Simulation summary

We ran r²SCAN on tetragonal Au₄Cs₆H in P4/mnc, no. 128 and found that its EFG Vzz (H) is 0.08 ×10²¹ V/m², its quadrupole asymmetry parameter for hydrogen is 0.00, its magnitude of e²qQ/h at the H site is 0.0053 MHz and its highest H NQR frequency is 0.004 MHz.
When triclinic C₁₇H₈AgF₃N₂O₃S in P-1, no. 2 is calculated with r2SCAN+rVV10, the EFG Vzz (Ag) is -14.4 ×10²¹ V/m², the quadrupole asymmetry parameter for silver is 0.42, the EFG Vzz (S) is 2.56 ×10²¹ V/m², the quadrupole asymmetry parameter for sulfur is 0.39, the magnitude of e²qQ/h at the S site is 4.29 MHz and the highest S NQR frequency is 2.20 MHz.
When Y4Ir2InGe4 in C2/m is calculated with r²SCAN, the EFG Vzz (In) is -7.56 ×10²¹ V/m², the quadrupole asymmetry parameter for indium is 0.43, the magnitude of e²qQ/h at the In site is 141 MHz and the highest In NQR frequency is 23.2 MHz.
We ran r²SCAN on WCoRu in Ima2 and found that its EFG Vzz (Ru) is 5.12 ×10²¹ V/m², its quadrupole asymmetry parameter for ruthenium is 0.55, its magnitude of e²qQ/h at the Ru site is 56.9 MHz and its highest Ru NQR frequency is 16.2 MHz.
We ran r²SCAN on hexagonal Ca₃In₃PdSn₂ in P-62m, no. 189 and found that its EFG Vzz (Ca) is -0.72 ×10²¹ V/m², its quadrupole asymmetry parameter for calcium is 0.56, its magnitude of e²qQ/h at the Ca site is 0.711 MHz, its highest Ca NQR frequency is 0.147 MHz, its EFG Vzz (Pd) is 2.26 ×10²¹ V/m² and its quadrupole asymmetry parameter for palladium is 0.00.
We ran r2SCAN+rVV10 on C15H23NO5 in P1 and found that its EFG Vzz (N) is -6.46 ×10²¹ V/m², its quadrupole asymmetry parameter for nitrogen is 0.22, its magnitude of e²qQ/h at the N site is 3.19 MHz and its highest N NQR frequency is 2.57 MHz.
We ran r²SCAN on orthorhombic GaNOZn in Pmc2₁, no. 26 and found that its EFG Vzz (N) is 1.40 ×10²¹ V/m², its quadrupole asymmetry parameter for nitrogen is 0.79, its magnitude of e²qQ/h at the N site is 0.692 MHz and its highest N NQR frequency is 0.655 MHz.
We ran r²SCAN on shandite Rh₃S₂Tl₂ and found that its EFG Vzz (Rh) is -2.24 ×10²¹ V/m², its quadrupole asymmetry parameter for rhodium is 0.35, its EFG Vzz (S) is -4.27 ×10²¹ V/m², its quadrupole asymmetry parameter for sulfur is 0.00, its magnitude of e²qQ/h at the S site is 7.16 MHz and its highest S NQR frequency is 3.58 MHz.
We ran r²SCAN on tetragonal B₂Co₅Mg₂Ni in P4/mbm, no. 127 and found that its EFG Vzz (Mg) is 0.56 ×10²¹ V/m², its quadrupole asymmetry parameter for magnesium is 0.76, its magnitude of e²qQ/h at the Mg site is 2.69 MHz, its highest Mg NQR frequency is 0.742 MHz, its EFG Vzz (Ni) is -3.48 ×10²¹ V/m² and its quadrupole asymmetry parameter for nickel is 0.00.
When orthorhombic Br₄GaHg₂K in Fddd, no. 70 is calculated with r2SCAN+rVV10, the EFG Vzz (K) is -2.20 ×10²¹ V/m², the quadrupole asymmetry parameter for potassium is 0.11, the magnitude of e²qQ/h at the K site is 3.20 MHz, the highest K NQR frequency is 1.60 MHz, the EFG Vzz (Ga) is 0.85 ×10²¹ V/m² and the quadrupole asymmetry parameter for gallium is 0.83.
When monoclinic Bi₃Ca₆P in P2₁/c, no. 14 is calculated with r2SCAN+rVV10, the EFG Vzz (P) is 1.50 ×10²¹ V/m² and the quadrupole asymmetry parameter for phosphorus is 0.99.
When tetragonal Li₄O₅U in I4/m, no. 87 is calculated with r²SCAN, the EFG Vzz (Li) is -0.05 ×10²¹ V/m², the quadrupole asymmetry parameter for lithium is 0.95, the magnitude of e²qQ/h at the Li site is 0.048 MHz, the highest Li NQR frequency is 0.027 MHz, the EFG Vzz (U) is -7.71 ×10²¹ V/m² and the quadrupole asymmetry parameter for uranium is 0.00.